[LAK on r2SCAN+rVV10 geometries] iron-doped 2H-WSe₂ (P63/mmc) at a doping level of 6.7×10²⁰ atoms/cm³ (4.17% W-site substitution), bulk layered crystal, charge-neutral dopants in a periodic supercell, lattice of the undoped host from r2SCAN+rVV10, local symmetry -6m2, spin-orbit omitted (remark: not checked against measurements; another form is close in energy, and other methods may prefer it; the valence band edge is ill-defined): dopant-induced shift ΔE of the lowest-lying sublevel of the majority-spin valence-band edge = -0.175 eV, spectral weight w of the lowest-lying sublevel of the majority-spin valence-band edge = 69 %, ΔE_VBM (doped − undoped, 2nd-lowest sublevel, maj. spin) = 0.692 eV, majority-spin spectral weight of the second-lowest level of the split valence band edge = 27 %
[r2SCAN] amorphous indium gallium zinc oxide with an atomic ratio of In:Ga:Zn = 1:2:1, Ga atom (with a share of the trapped electrons; neighbours O at 1.88, 1.92 and 1.98 Å; nearest metal Ga at 2.47 Å; 1.63 Å from the defect) at an O vacancy (charge 0; the missing O was bonded to 1 In and 2 Ga; nearest metals Ga at 1.6 Å, Ga at 1.6 Å, In at 2.9 Å, Ga at 3.1 Å and Zn at 3.1 Å) (remark: such values missed their lab check; a learned potential made the glass): C_Q (e²qQ/h) of ⁷¹Ga = -27.3 MHz, asymmetry parameter of the nuclear quadrupole interaction = 0.86
[TASK on r2SCAN geometries] GaAlAs2 (P-4m2) with S on 1.56% of the As sites (3.4×10²⁰ cm⁻³), ordered alloy, periodic array of neutral dopants, at the undoped r2SCAN lattice, no spin-orbit coupling (remark: not checked against measurements): Γ-valley energy relative to the conduction band minimum in the undoped host = 0.161 eV, Δ(EΓ − Ec) of the Γ conduction valley on doping = -0.020 eV, energy of the conduction valley at 0.94 of the way from Γ to M relative to the band edge in the undoped host = 0.354 eV, Δ(E_valley − E_CBM) on doping for the conduction valley at fraction 0.94 from Γ toward M = 0.024 eV
[r2SCAN] V_O + Cl near the interface of a-La₂O₃ on a-SiO₂, distance from interface 1 into the amorphous La₂O₃: 0.5 Å (remark: one site in one model; a nearby site is lower; a lower state of another sort isn't counted; a lower structure may be missing; not checked against measurements): binding energy Eb referenced to an isolated Cl atom, positive for a bound state, for the Fermi level at the valence band maximum of amorphous La₂O₃ = 3.65 eV
[RPBE ΔSCF on r2SCAN+rVV10 geometries] uncovered (0001) face of cobalt, surface Co atom (bonded to 9 Co, and to O of the adsorbate; 0.1 Å above the adsorbate-free surface's top heavy atom; one of 2 alike) beside intact adsorbed acetone, at a coverage of 1.19/nm² (remark: about the mean of a spin-split line): ΔBE(Co 2p3/2) vs. the substrate peak = -0.15 eV
[r2SCAN] bixbyite indium oxide (Ia3̄), Tc_In, 6-fold O-coordinated In site, mean distance 2.19 Å, total magnetic moment 1 μB for q = +3 and 2 μB for q = +2 (remark: such energies were too low in their lab check): vertical emission energy for recombination of a conduction band electron with the defect in charge state +3 = 0.52 eV
[HSE06 on r2SCAN+rVV10 geometries] Gd-doped polar orthorhombic HfO₂ (Pca2₁) with Gd on 6.25% of cation sites and charge-compensating vacancies on 1.56% of O sites, +3% biaxial strain relative to the polar phase's (111) plane, lowest-energy orientation for this phase, one Hf₃₀Gd₂O₆₃ SQS cell (remark: not checked against measurements; 4f levels left out): energy of the highest filled state with respect to the polar Pca2_1 film's, with the anions as the alignment reference = 0.00 eV, ΔE_CBM vs polar Pca21 film (anion alignment) = 0.00 eV
[DD-r2SCAN] HfO2 (Pca21), Y on Hf's site next to a vacancy of O, in its lowest form at each charge (remark: not checked against measurements): lowest principal elastic dipole moment at charge -1 and EF = Ev (positive sign: defect expands the lattice) = 4.6 eV, intermediate principal component of the defect elastic dipole in charge state -1, Fermi energy at the valence-band maximum, positive for a defect that expands the host = 7.1 eV, highest principal component of the elastic dipole tensor, P_max (charge state -1, Fermi level at the valence band maximum, positive for expansion of the host) = 11.0 eV
[r2SCAN on r2SCAN+rVV10 geometries] Si-rich hydrogenated amorphous silicon nitride (a-SiN:H, 13 at.% H, Si₅₂N₅₆H₁₆ supercell), reaction Si-Si + NH3 → Si-NH2 + H-Si of one molecule with one Si-Si bond, one typical site, d(Si–Si) = 2.36 Å, attacked Si coordination 1 H + 2 N + 1 Si, leaving Si coordination 3 N + 1 Si, angles to the bond at the leaving atom 104°, 107°, 116° (remark: not checked against measurements; the glass is a bond-switching model): insertion energy of the intact molecule from the gas phase to a site beside the bond in the empty glass = 1.26 eV
[HISS] α-quartz silica, P_Si–Mg_Si, spin state with total moment 1 μB for defect charge 0 and 0 μB for defect charge -1: offset ΔQ of the potential energy curve minima for charge states 0 and -1 = 2.73 amu^½ Å, max. atomic displacement, 0/-1 = 0.23 Å
[RPBE] Mg diffusion along the Σ5(310)[001] STGB in fcc Al (remark: the same calculation in r2SCAN missed its lab check): energy penalty for substitutional occupancy by Mg relative to its most stable state there = 0.00 eV, energy of substitutional Mg paired with an Al-site vacancy, relative to the lowest-energy Mg state there = 0.54 eV, excess energy of interstitial or interstitialcy Mg over the most favorable Mg state there = 0.36 eV
[HISS] magnesium oxide (MgO) (Fm3̄m), Pd_Mg, spin state with total moment 1 μB for defect charge -1 and 0 μB for defect charge -2 (remark: such values missed their lab check): full width at half maximum of the emission band at 0 K for hole capture at charge -2 = 0.64 eV
[r2SCAN] divanadium nitride (V₂N) (P3̄1m), Ir_V: net Bader charge of iridium = -0.56 e, local magnetic moment on Ir = 0 Bohr magnetons, defect relaxation volume = 2.7 Å3, minimum Ir-N distance = 2.00 Å
[LAK on r2SCAN geometries] amorphous Ga-Zn oxide (Ga:Zn = 1:1), Zn atom (bonded to 4 O; 3.24 Å from the defect) at interstitial H (charge -1; as a hydroxyl; nearest metals Zn at 2.2 Å, Zn at 2.5 Å, Ga at 2.7 Å, Ga at 2.8 Å and Ga at 3.0 Å) (remark: such values missed their lab check; a learned potential made the glass; metals trap two of the electrons): electric quadrupole interaction constant C_Q(⁶⁷Zn) = 22.2 MHz
[r2SCAN] amorphous indium gallium zinc oxide with an atomic ratio of In:Ga:Zn = 3:1:1, O atom (bonded to 1 In, 1 Ga and 1 Zn; 3.93 Å from the defect) at interstitial H (charge -1; as a hydroxyl; nearest metals Ga at 2.4 Å, Zn at 2.5 Å, In at 2.6 Å, In at 2.8 Å and In at 2.9 Å) (remark: such values missed their lab check; a learned potential made the glass; it may ionize in a larger cell; metals trap two of the electrons, and in HSE06 such forms are almost never as stable as charge +1; includes a lasting rearrangement of the glass): ¹⁷O quadrupolar coupling constant C_Q = -3.76 MHz, asymmetry parameter of the nuclear quadrupole interaction = 0.57
[PBE0-D3(BJ)/SMD//B3LYP-D4] the aqueous cleavage of the Ge-O bond of Ge(OH)3-OSiH3 (a cluster model of SiGe's oxide) by acid hydrolysis with H3O⁺, 6 further explicit waters, etchant at 1 mol/L, associative path (remark: this method missed its lab check; the change with temperature is unreliable; probably too high, as the hydronium must stay beside the bond): log10 k (Eyring, per bond, k in s⁻¹, 80 °C, 1 M etchant) = 3.9, log10 k (Eyring, per bond, k in s⁻¹, 160 °C, 1 M etchant) = 3.5
[optB86b-vdW on r2SCAN geometries] zirconium carbide (ZrC) (Fm3̄m), Co diffusion via vacancies, on the C sublattice, in a pair with one C vacancy: local magnetic moment on Co in the transition state = 0 Bohr magnetons
[RPBE//rev-vdW-DF2] Cu(hfac)(cod) adsorbed on Al-terminated θ-CuAl2(001) precovered with 1.6 hfac per nm², 1.83 nm² cell, cod: 1,5-cyclooctadiene, hfac: hexafluoroacetylacetonate (remark: the same calculation in rev-vdW-DF2 missed its lab check on clean surfaces; the surface itself rearranges; the layer rearranges into a higher form than its reference, and a lower one may exist; an adsorbed state may be short-lived; it may split as it lands; a bond is so stretched that an adsorbate may be little more than its pieces; the clean surface was searched harder than the layer; it binds differently on the clean surface): adsorption energy difference from the bare surface (positive if weaker) = 1.17 eV
[r2SCAN] Ta₄N₃ (I4/mmm), Ruᵢ, vacancy-ordered rock-salt structure: net Bader charge of ruthenium = -1.42 e, local magnetic moment on Ru = 0 Bohr magnetons, defect relaxation volume = 16.7 Å3, minimum Ru-Ta distance = 2.30 Å
[DD-PBE0 on HSE06 geometries] monoclinic zirconia (P2₁/c), Hᵢ–Al_Zr, charge -1, spin 1/2, about C1 symmetry, nucleus: Zr with 7 O at 2.08 to 2.41 Å, with the most spin (remark: hardly checked against measurements for such a metal; this charge is never the stable one; the orbital term is left out, and may be large; the isotropic part lacks core polarization): ⁹¹Zr dipolar hyperfine term T (A∥ = a_iso + 2T) = -10.3 MHz
[RPBE//rev-vdW-DF2] CH3C(CH)CHC(CH2)CH3 adsorbed on Ru(10-15) precovered with 13.3 O per nm², 1.35 nm² cell (remark: the same calculation in rev-vdW-DF2 missed its lab check on clean surfaces; the layer rearranges into a higher form than its reference, and a lower one may exist; the search may have missed a lower arrangement of the layer): formation energy (reference species: CH₄(g), H₂(g)) = 10.52 eV, adsorption energy difference from the bare surface (positive if weaker) = 3.59 eV
[r2SCAN] amorphous indium gallium zinc oxide with an atomic ratio of In:Ga:Zn = 1:4:1, O atom (bonded to 2 Ga and 1 Zn; 3.26 Å from the defect) at interstitial H (charge +1; as a hydroxyl; nearest metals Ga at 2.4 Å, In at 2.7 Å, Ga at 3.0 Å, Zn at 3.1 Å and Ga at 3.4 Å) (remark: not checked against measurements; a learned potential made the glass; without the cell's charged background, about 0.2 eV higher per unit of positive charge; with the core hole its sign may differ): initial-state ΔBE(O 1s) vs. the O mean in the defect-free film = 0.15 eV, initial-state contribution to the O 1s binding energy shift, referenced to the same atom with no defect present = 0.18 eV
[r2SCAN ΔSCF on HSE06 geometries] non-crystalline HfO₂ layer over a non-crystalline In₂O₃ underlayer, In atom (bonded to 5 O at 2.08 to 2.21 Å and 1 N at 2.27 Å; bonded to the added N; 3.4 Å into the amorphous In2O3 from the interface) at an O vacancy with added N (charge +5; 1.6 Å into the amorphous In2O3 from the interface) in a stack (remark: atoms' shifts narrowly missed their lab check; one small model of the interface; includes a wider rearrangement of the stack; atoms move off their sites): In 3d core-electron binding energy shift (ΔCEBE), zeroed at the interior average of the amorphous In₂O₃ film without the defect = 0.34 eV
[DD-PBE0 on HSE06 geometries] cubic yttrium oxide, Co_Y, charge -2, spin 1, on the Y site with 6 O at a mean 2.28 Å, about C1 symmetry, nucleus: Y with 6 O at 2.23 to 2.36 Å, 3.27 Å from the atom with the most spin (remark: hardly checked against measurements for such a metal; the isotropic part lacks core polarization): isotropic part of the ⁸⁹Y hyperfine tensor = 3.46 MHz, axial component b of the ⁸⁹Y hyperfine tensor (where A∥ = a + 2b) = 0.43 MHz
[ωB97X-D3(BJ)] reactant complex of the gas-phase abstraction Cu(iPr-amd) + O → Cu(CH3CH(CH3)NC(CH2)NCH(CH3)CH3) + OH, triplet; iPr-amd: N,N'-diisopropylacetamidinate: entropy relative to the separated reactants at 298 K and 1 bar = -111.6 J/(mol K), length of the additional Cu-O bond between the two reactants = 1.76 Å, Mayer bond order of the additional Cu–O bond between the two reactants = 1.12, sum of Hirshfeld atomic charges Σq over the fragment from reactant 1 = 0.36 e, net unpaired spin population on the atoms from the first reactant = 0.86
[HSE06 on r2SCAN geometries] amorphous indium gallium zinc oxide with an atomic ratio of In:Ga:Zn = 1:3:6, In atom (bonded to 5 O at 2.11 to 2.21 Å), pristine, quenched model 8 (remark: such values missed their lab check, which had only other elements; a learned potential made the glass): indium-115 quadrupolar coupling C_Q = 230 MHz
[DD-PBE0 on HSE06 geometries] monoclinic gallium oxide, Zn_Ga–S_O, charge 0, spin 1/2, on the Ga site with 4 O at a mean 1.84 Å and the O site with 3 Ga at a mean 1.91 Å, about Cs symmetry, nucleus: S with 1 Zn at 2.31 Å and 2 Ga at 2.31 to 2.32 Å, part of the defect and with the most spin (remark: this charge is never the stable one; the isotropic part lacks core polarization): A_iso(³³S) = 18.7 MHz, dipolar part T of the ³³S hyperfine tensor (A∥ = A_iso + 2T) = 74.5 MHz
[HSE06] an O vacancy with 2 N in place of 2 O beside it near the interface of amorphous SiO2 on amorphous InGaZnO4, 0.8 Å into the amorphous InGaZnO4 from interface 1 (remark: one site in one model; a metastable level; involves a charge at which two N have bonded as N2 or its anion; includes a wider rearrangement of the stack; an unsure charge correction; its depth differs with its charge; this method missed its lab check): Fermi level above the amorphous InGaZnO₄ VBM at which charge states +2 and +1 have equal formation energy = 1.14 eV
[r2SCAN on r2SCAN+rVV10 geometries] bare hexagonal La2O3(0001), surface O atom (bonded to O and 3 La; 1.4 Å below the adsorbate-free surface's top heavy atom) beside reacted SF6 (split into F4S (on La) and 2 × F (on La)), coverage 0.83 per nm² (remark: other products may be lower): ground-state q_Bader(O) = -0.76 e
[LDA] parallel bilayer of GaSe-type AlSe on ZrS2 sliding from AbC AbbA to AbC BccB stacking, atomic planes listed from the bottom, A/B/C for anions, layers strained to share one in-plane unit cell (remark: not checked against measurements): peak interlayer shear stress (out of AbC AbbA stacking) = 433 MPa
[r2SCAN] wurtzite beryllium oxide, F_O–F_O, charge state -2 (remark: such values missed their lab check): initial-state O 1s BE shift vs. pristine bulk (one atom at 2.5 Å from the defect center, lower-valued of 2 distinct environments there) = -2.02 eV, O 1s BE shift vs. defect-free bulk in the initial-state approximation (single atom 2.5 Å from the defect centre, higher-valued of 2 environments at this distance) = -1.69 eV, ΔEB(O 1s) w.r.t. perfect bulk (initial-state approx., 1 atom, 2.7 Å from defect center) = -1.33 eV, ΔEB(O 1s) w.r.t. perfect bulk (initial-state approx., 1 atom, 3.2 Å from defect center) = -1.24 eV, ΔEB(O 1s) w.r.t. perfect bulk (initial-state approx., 1 atom, 3.3 Å from defect center) = -1.16 eV, initial-state O 1s BE shift vs. pristine bulk (one atom at 3.5 Å from the defect center, lower-valued of 2 distinct environments there) = -2.20 eV
[HSE06-D3(BJ) on r2SCAN+rVV10 geometries] single carbon atom on a suspended single-layer 1H-WS₂ membrane with one sulfur atom missing from its upper side (remark: r2SCAN+rVV10 missed the one such barrier measured; bonds of the sheet break open; partly strain, at r2SCAN+rVV10's lattice constant): ETS for crossing the sheet vs an adatom on the pristine sheet = -0.16 eV